Calculations on C6H18Cl4P2Re (P21/c) with r2SCAN+rVV10 yield a mean Bader effective charge QB of Re of 1.57 e, a mean Bader effective charge QB of C of -0.70 e, a mean Bader effective charge QB of P of 1.84 e, a mean Bader effective charge QB of H of 0.07 e and a mean Bader effective charge QB of Cl of -0.56 e.
Calculations on Sc8As3SeS4 (#166) with DFT-r2SCAN yield a number of 4p electrons per selenium atom in filled states of 4.8, a DOS-weighted average of E − EF over occupied Se 4p states of -4.93 eV, a number of 3p electrons per sulfur atom in filled states of 4.8 and a DOS-weighted average of E − EF over occupied S 3p states of -5.51 eV.
Calculations on SrRh6GeSb3 (#187) with DFT-r2SCAN (remark: metallic, and in good metals electrons carry most of the heat) yield a Pugh's ductility index (B/G) of 2.37, a longitudinal elastic wave velocity (vl) of 5.07 km/s, a shear wave velocity of 2.64 km/s, an average sound velocity of 2.95 km/s, a Debye characteristic temperature of 337 K and a minimum phonon thermal conductivity of 0.85 W/(m K).
Calculations on Sr2Co2Si2C (#12) with DFT-r2SCAN yield a distance between the nearest cobalt and carbon atoms of 1.75 angstrom, a distance between the nearest cobalt and silicon atoms of 2.28 angstrom and a distance between the nearest strontium and carbon atoms of 2.79 angstrom.
With DFT-r2SCAN, we obtain for MgAuIn (P-62m) a main component Vzz of the EFG tensor at Mg of -0.38 ×10²¹ V/m², a Mg-site field-gradient asymmetry parameter of 0.01, an unsigned quadrupole coupling constant (QCC) of Mg of 1.81 MHz, a highest ν_NQR(Mg) of 0.543 MHz, a main component Vzz of the EFG tensor at In of 9.92 ×10²¹ V/m² and an In-site field-gradient asymmetry parameter of 0.24.
Calculations on HfRhP (hafnium rhodium phosphide) (#62) with DFT-r2SCAN yield a mean atoms-in-molecules (AIM) basin volume for Hf of 12.6 Å³, a mean atoms-in-molecules (AIM) basin volume for Rh of 16.2 Å³ and a mean atoms-in-molecules (AIM) basin volume for P of 16.0 Å³.
With r2SCAN+rVV10, we obtain for Ba4P2O (#139) a Pugh's ductility index (B/G) of 1.93, a longitudinal elastic wave velocity (vl) of 4.07 km/s, a shear wave velocity of 2.25 km/s, an average sound velocity of 2.51 km/s, a Debye characteristic temperature of 237 K and a minimum phonon thermal conductivity of 0.48 W/(m K).
With DFT-r2SCAN, we obtain for the Co-Ru-Rh compound CoRuRh2 (#47) a DOS at the Fermi level of 1.01 per eV per atom.
Calculations on Cs2KAlH6 (cesium potassium aluminum hydride) (#225) with DFT-r2SCAN yield an electron effective mass of 0.40 m0.
With DFT-r2SCAN, we obtain for Y2WO4(TeO3)2 (#15) a mean Bader effective charge QB of Y of 2.33 e, a mean Bader effective charge QB of W of 3.07 e, a mean Bader effective charge QB of Te of 2.39 e and a mean Bader effective charge QB of O of -1.25 e.
With r2SCAN+rVV10, we obtain for La3AgSnSe7 (lanthanum silver tin selenide) (#173) a mean Bader effective charge QB of Ag of 0.14 e, a mean Bader effective charge QB of La of 1.87 e, a mean Bader effective charge QB of Sn of 1.27 e and a mean Bader effective charge QB of Se of -1.00 e.
With DFT-r2SCAN, we obtain for Ti3CrC2As2 (#156) a distance between the nearest chromium and carbon atoms of 2.14 angstrom, a distance between the nearest titanium and carbon atoms of 2.14 angstrom, a distance between the nearest chromium and arsenic atoms of 2.50 angstrom and a distance between the nearest titanium and arsenic atoms of 2.60 angstrom.
Calculations on Rb2HPO3 (#62) with DFT-r2SCAN yield an electron effective mass along the a axis of 1.1 m0, an electron effective mass along b of 1.8 m0 and a conduction-band effective mass along c of 2.6 m0.
With r2SCAN + SOC, we obtain for Cu4TiTe4 (copper titanium telluride) (#121) a r2SCAN-calculated gap including spin-orbit effects of 1.01 eV.
Calculations on ordered Hf1.5Ti0.5CSe (#156) with DFT-r2SCAN yield a modulus of rigidity (G) of 120 GPa, an E-modulus of 291 GPa, a Poisson ratio of 0.21, a density of 10.4 g/cc, a bulk modulus B of 167 GPa and a universal anisotropy factor AU of 0.05.
Calculations on Fe17InO24 (iron indium oxide) (#44) with r2SCAN+U yield an electron effective mass along b of 1.8 m0, an electron effective mass along the a axis of 2.8 m0 and a conduction-band effective mass along c of 6.8 m0.